First-principles data

Formula  Theory  Remark  ETS − E_sheet − E_gas for permeation [eV]
one NO molecule on free-standing graphene with a six-atom hole (one ring) whose 6 rim atoms each carry one H  rev-vdW-DF2 on r2SCAN+rVV10 geometries  r2SCAN+rVV10 missed its lab check on the few such cases measured; partly strain, at r2SCAN+rVV10's lattice constant  1.21